## hexagonal Pd₂Si (P6̄2m), chemical (antisite) disorder, LRO parameter 0.50, ordered = 1, random = 0
GGA-PBEsol results
remark: the lattice partly rebuilt itself on relaxing; a cell changed shape, which a film might not allow
theoretical density: 9.23 g cm⁻³
relative volume difference from the pristine crystal with the same number of sites (uncertain by 0.5 percentage points or more): 4.1 %

## the gas-phase ligand exchange IrF6 + BCl3 → IrClF5 + BCl2F
r2SCAN-D4//ωB97X-D3(BJ) results
remark: not checked against measurements; strong spin-orbit coupling is left out
transition-state enthalpy at 298 K (relative to the separated reactants, quartet path, step 2 of 2): 106.7 kJ/mol

## CCHCCO_ads on ruthenium (101̄5)
RPBE//rev-vdW-DF2 results
remark: the same calculation in rev-vdW-DF2 missed its lab check
formation energy referenced to gas-phase CH₄, H₂O and H₂: 6.03 eV

## amorphous-phase Si₃N₄, one He atom, lowest-energy site in one cell, centered 2.7 Å from the nearest atom of the pristine glass, shortest contact He–N 2.71 Å
PBE0-D3(BJ) on r2SCAN+rVV10 geometries results
remark: not checked against measurements; a learned potential made the glass
binding energy of the dissolved species in the host (free gas as zero, negative if bound): 0.06 eV

## dicobalt hexacarbonyl tert-butylacetylene adsorbed on bare NiSi(010), in the setting Pnma, whose b is the shortest axis, intact molecule, surface coverage 0.44 nm^-2
rev-vdW-DF2 results
remark: not checked against measurements; partly dissociated, with a bond stretched by over 18%; the thin slab distorts; the surface is metastable, as it has a lower form; a bond of the surface opens
ΔE_ads (negative means binding): -2.78 eV

## elementary step *CHNH₂ → *CNH₂ + *H over Sc/Si-terminated ScSi(010) (lattice parameters ordered c < a < b)
optB88-vdW//rev-vdW-DF2 results
remark: the same calculation in rev-vdW-DF2 missed its lab check; the program warned about an electronic state
activation barrier relative to the adsorbed reactant: 0.93 eV

## rock salt ZnO with Cd on 50% of the cation sites, stress-free, one quasi-random Zn24Cd24O48 cell
GGA-PBEsol results
remark: the same calculation in r2SCAN+rVV10 missed its lab check; an electronic state is unsure
energy relative to the wurtzite phase: 106.1 meV per formula unit

## zinc-blende Ge₀.₅Si₀.₅ (F4̄3m), Co interstitial (Coᵢ), under the most favourable growth conditions for the dopant, Δμ_Co = -1.23 eV relative to the elemental phase
r2SCAN with HSE06 band edges results
remark: a lower state may be missing; the defect may not keep this charge in a larger cell; not checked against measurements
formation energy (charge -2, Fermi level at VBM): 5.91 eV

## SiMe2Cl2 adsorbed on bare NiAl(110), coverage 1.08 per nm², reacted: split into SiC2H6Cl (on Al and Ni) and Cl (on Al and Ni), 1 Si-Cl bond opened
r2SCAN+rVV10 results
remark: this method missed its lab check; other products may be lower
E_ads for reactive adsorption from the gas phase (negative if exothermic): -1.19 eV

## reaction Rh(C2H4)(Cp)* → Rh(C2H4)* + (Cp)* on Al/Rh-terminated RhAl(110)
RPBE//rev-vdW-DF2 results
activation barrier relative to the adsorbed reactant: 0.27 eV

## O vacancy at the 180° domain wall on (010) in polar orthorhombic (Pca2₁) HfO₂, DW type: tetragonal pattern conserved with no polar-layer offset, charge: 0, defect position in nonpolar parent cell: (0.25, 0.75, 0.25), site: 3-fold O, DW area per defect: 53 Å²
LDA on r2SCAN+rVV10 geometries results
remark: not checked against measurements
defect–wall interaction energy, with attraction counted as positive: 0.056 eV
magnitude of ΔE between the domains on either side of the wall: 0.001 eV

## H-covered Si(001)-2×1, reaction H* + H* → H2(g) (recombinative desorption; both atoms leave one Ge atom) with both atoms from the first of two neighbouring top atoms that aren't dimerised (GeH-H and GeH-H), 2.36 nm² cell
rev-vdW-DF2//r2SCAN+rVV10 results
remark: not checked against measurements; includes a rearrangement after desorption
desorption energy of the gas-phase product: -0.22 eV

## amorphous In-Ga-Zn oxide (In:Ga:Zn = 1:4:1), O atom (bonded to 1 In and 2 Ga; 3.53 Å from the defect) at an O vacancy (charge 0; the missing O was bonded to 1 In and 2 Ga; nearest metals Ga at 1.3 Å, Ga at 1.7 Å, In at 2.5 Å, Ga at 3.1 Å and Ga at 3.4 Å)
LAK on r2SCAN geometries results
remark: such values missed their lab check; a learned potential made the glass
C_Q(¹⁷O): 3.31 MHz

## aqueous cleavage of the Ge-Cl bond of Ge(OH)3-Cl by HF with H3O⁺, microsolvated by 3 additional H2O, c(preassociated etchant) = 1 mol/L, associative path
ωB97M-V/SMD//B3LYP-D4 results
remark: this method missed its lab check
effective activation Gibbs energy at 25 °C (maximum rise above the lowest preceding minimum, reactants included): 43.4 kJ/mol
log₁₀(k_TST/s⁻¹) per bond (25 °C, [preassociated etchant] = 1 M): 5.2

## amorphous In-Ga-Zn-O (In:Ga:Zn = 1:3:6), O atom (bonded to 1 In, 1 Ga and 2 Zn; 3.74 Å from the defect) at an O vacancy holding one H (charge +1; as H on metal; the missing O was bonded to 1 In, 2 Ga and 1 Zn; nearest metals Ga at 1.8 Å, Zn at 1.9 Å, In at 2.6 Å, Ga at 2.9 Å and Ga at 3.3 Å)
HSE06 on r2SCAN geometries results
remark: such values missed their lab check; a learned potential made the glass; includes a lasting rearrangement of the glass
C_Q(¹⁷O): 3.63 MHz

## clean TiN(100), reaction HCOOH → CHO2* + H* (by C-H scission, on the surface's metal atoms), 10 Pa gas pressure, 1.16 nm² cell
transition-state theory on optB88-vdW//r2SCAN+rVV10 results
remark: r2SCAN+rVV10 missed its lab check on sticking probabilities; with estimated vibrations
Arrhenius E_a of the reaction from the adsorbed state at 250 °C: 1.10 eV
log10 of the rate constant from the adsorbed state in s⁻¹ at 250 °C: 2.1
log10 of the rate constant of the reverse reaction in s⁻¹ at 250 °C: 7.9
log10 of the reactive sticking probability at 250 °C: -5.0

## bond scission of adsorbed AlH₂I that gives AlHI* and H* on molybdenum (110)
harmonic transition-state theory on rev-vdW-DF2 results
remark: this method missed its lab check on barriers; an adsorbate has partly split
log10 of the reverse rate coefficient in s⁻¹ per surface site at 300 °C, for unit coverages of the reacting species: 12.4

## monoclinic Hf₀.₅Zr₀.₅O₂ (P21/c) alloyed with Si at 6.25% of the metal sites, on a (001) polar-phase template at -1% epitaxial strain, in its own energetically favored orientation, one Hf₁₅Zr₁₅Si₂O₆₄ quasirandom configuration
r2SCAN+rVV10 results
remark: the monoclinic phase is strongly distorted
mean BEC of Si: 4.06 e
mean BEC of Hf: 5.16 e
mean BEC of Zr: 5.24 e
mean BEC of O: -2.57 e

## gaseous GeMe3(SMe)⁺, doublet, cation of: (methanethiolato)trimethylgermane
ωB97X-D3(BJ) results
center-to-ligand Ge-C separation: 1.933 Å
Ge–S distance: 2.376 Å
smallest C–Ge–C valence angle: 116 deg
largest C–Ge–C bond angle: 117 deg
C-Ge-S bond angle (min.): 101 deg
largest C–Ge–S bond angle: 103 deg

## Mo_W defect in a free-standing 2H-WSe₂ monolayer
HSE results
charge state with the lowest formation energy at midgap E_F: 0.00 e
only thermodynamically stable charge state: 0.00 e

## amorphous In-Ga-Zn-O (In:Ga:Zn = 10:1:1), O atom (neighbours In at 2.16 Å (which has 5 O), In at 2.18 Å (5 O), In at 2.29 Å (6 O), In at 2.32 Å (7 O)), defect-free, melt-quenched sample 2, broadened by 1 eV, energy scale aligned to the experimental peak of ZnO
r2SCAN with a full core hole results
remark: not checked against measurements; a learned potential made the glass
O K-edge absorption cross section at the 1st of 2 peaks: 1.40 Mb
O K-edge XANES peak height (absolute cross section, 2nd of 2 peaks): 0.77 Mb

## wurtzite AlN (P63mc), Re on Al's site, in its lowest form at each charge
HSE results
remark: not checked against measurements
lowest principal value of the elastic dipole tensor for q = +2, E_F = E_VBM (positive = expansive): 2.2 eV
elastic dipole P_mid (intermediate eigenvalue, positive for outward expansion of the crystal), charge +2, E_F = VBM: 2.2 eV
maximum eigenvalue of the elastic dipole tensor P_ij for q = +2 and E_F = E_VBM (positive = expansive): 13.7 eV

## gas-phase dissociation Ni(CO)2(CNMe) → Ni(CO)(CNMe) + CO, CNMe: methyl isocyanide
B2GP-PLYP-D3(BJ)//ωB97X-D3(BJ) results
remark: not checked against measurements
bond dissociation energy D_0: 1.74 eV

## amorphous Al2O3 with 7.2 OH per nm², reaction Ru(tmm)(CO)3 → Ru(tmm)(CO)2* + CO (Ru(tmm)(CO)3 = tricarbonyl(trimethylenemethane)ruthenium) at a full inhibitor layer of acetic acid (bound by AcOH + OH* → C2H3O2* + H2O; 5.4 per nm²), less one molecule per cell,, 1.11 nm² cell, gas at 10 Pa
transition-state theory on r2SCAN+rVV10 results
remark: not checked against measurements; from a constrained structure, not a true saddle; one patch of a glass that a learned potential made; the reference layer relaxed to a lower form; the slab has a lower form; with estimated vibrations
lg(A/s⁻¹) for the forward reaction of the adsorbed reactant, T = 250 °C: 13.4
log10 of the rate constant from the adsorbed state in s⁻¹ at 250 °C: -18.2